Simulation summary

| formula | symmetry | system | method | remark | substitutional energy [eV] |
|---|---|---|---|---|---|
| Ga3Al3N5P | Cm, #8 | O_N (site 1 of 5), on 1 of 15 sublattice sites | r2SCAN | - | -0.79 |
| CuAl3P2Se2 | P-4m2, #115 | Sn_P, on 1 of 8 sublattice sites | r2SCAN | - | 3.02 |
| rock-salt InP | - | Pt_In, on 1 of 16 sublattice sites | r2SCAN | - | -0.71 |
| HfZr3Al2C2 | P3m1, #156 | F_C (next to 6 Zr), on 1 of 8 sublattice sites | r²SCAN+SOC | - | -1.44 |
| 6R-TaSe2 | - | Y_Ta (site 1 of 2), on 1 of 8 sublattice sites | r²SCAN+rVV10 | - | -1.70 |
| defect chalcopyrite CdAl2S4 | I-4 | Ge substituting for Al (site 2 of 2), 1 in 10 | r2SCAN | - | 3.45 |
| ScInAl2N4 | C2/m, #12 | Cd_Al, on 1 of 8 sublattice sites | r²SCAN+rVV10 | doubtful: it includes the strain energy of another functional's geometry | 5.49 |
| Ir3Ni4 | I4/mmm, #139 | Pt_Ir (next to 8 Ir and 4 Ni), on 1 of 15 sublattice sites | OFR2 | doubtful: it includes the strain energy of another functional's geometry | 0.07 |
| CaMn2I6 | P-31m, #162 | S_I, on 1 of 18 sublattice sites | r2SCAN | doubtful: it includes the strain energy of another functional's geometry | 1.25 |
| NiAl7 | Fm-3m, #225 | Sn_Al (next to 12 Al), on 1 of 28 sublattice sites | r2SCAN | - | 1.46 |
| SbP5 | Cm, #8 | As_P (site 2 of 5), on 1 of 30 sublattice sites | PBEsol+D3(BJ) | doubtful: it includes the strain energy of another functional's geometry | 0.15 |
| TiTa2Nb5 | I4/mmm, #139 | Zr_Ti, on 1 of 4 sublattice sites | PBEsol | - | 0.20 |
| δ′-NbN | - | La_Nb, on 1 of 18 sublattice sites | r²SCAN+rVV10 | doubtful: it includes the strain energy of another functional's geometry | 2.29 |
| BaLa2SnO6 | P21/c, #14 | vanadium dopant on a Sn site, on 1 of 4 sublattice sites | HSE06 | - | -2.53 |
| MgCuVO4 | Cmcm, #63 | Cl_O (4-fold site), on 1 of 16 sublattice sites | optB88-vdW | doubtful: it includes the strain energy of another functional's geometry | 2.87 |
| NbWMo2Te8 | Pm, #6 | Se_Te (site 7 of 8), on 1 of 32 sublattice sites | r²SCAN+D3(BJ)-ATM | doubtful: it includes the strain energy of another functional's geometry | -0.39 |
| A15 Nb3Ir | - | Cu_Nb, on 1 of 24 sublattice sites | PBEsol | doubtful | 1.21 |
| CaMgAl | P-62m, #189 | Ge_Al (next to 6 Ca and 3 Mg), on 1 of 9 sublattice sites | PBEsol | - | -1.34 |
| Ge3Si2C | P3m1, #156 | Al_Si (site 1 of 2), on 1 of 18 sublattice sites | PET-OMat-S (machine-learned potential) | - | 0.61 |
| AuCr4GaS8 | F-43m, #216 | Cd_Au, on 1 of 4 sublattice sites | SevenNet-0 (machine-learned potential) | not the ground state | -0.81 |
| Nb6C3N | R3 | Ge substituting for C (site 1 of 3), 1 in 12 | HSE06 | - | 3.69 |
| TaMo | I4/mmm, #139 | Nb_Ta (8-fold site), on 1 of 16 sublattice sites | OFR2 | doubtful: it includes the strain energy of another functional's geometry | 0.08 |
| YAP (YAlO3) | - | Fe_Al, on 1 of 8 sublattice sites | r²SCAN+rVV10 | doubtful: it includes the strain energy of another functional's geometry | 4.57 |
| In4Al3As7 | Imm2, #44 | Te_As (next to 3 Al and 1 In), on 1 of 14 sublattice sites | PBEsol | doubtful | 0.75 |